DFT results

Q: What does HSE06+D3 give for SmInS3 (space group Pnma) (remark: 4f levels left out)?
A: The calculated bandgap energy is 1.69 eV.